{"compound": "WCl5 adsorbed on OH-terminated amorphous SiO2 (4.1 OH nm⁻²)", "system": "0.69 intact molecules per nm²", "method": "r²SCAN+rVV10", "remark": "one small patch, and a learned potential made the glass; the surface is metastable, as it has a lower form", "shortest W-O bond length between adsorbate and surface [Å]": 2.21, "shortest O-H···Cl hydrogen bond length, from surface H to acceptor Cl [Å]": 2.36, "largest change in tungsten-chlorine bond length on adsorption [Å]": 0.091}
{"compound": "WO2Cl2 adsorbed on hydroxylated α-Al2O3(0001), with 15.3 bridging OH per nm²", "system": "coverage 0.73 per nm², intact", "method": "r²SCAN+rVV10", "remark": "a bond of the surface opens", "shortest W-O bond length between adsorbate and surface [Å]": 2.11, "O-H(surf)···O hydrogen bond length (shortest, H···O) [Å]": 1.74, "largest change in tungsten-chlorine bond length on adsorption [Å]": 0.109, "largest change in tungsten-oxygen bond length on adsorption [Å]": 0.030}
{"compound": "GaN(0001) with OH on three of every four top Ga atoms and H2O on the fourth, with adsorbed WF6", "system": "0.95 intact molecules per nm²", "method": "r²SCAN+rVV10", "remark": "the slab has an unscreened polarization field; the surface is metastable, as it has a lower form; a bond of the surface opens", "shortest W-O bond length between adsorbate and surface [Å]": 1.81, "shortest O-H···F hydrogen bond length, from surface H to acceptor F [Å]": 1.51, "largest change in tungsten-fluorine bond length on adsorption [Å]": 0.126}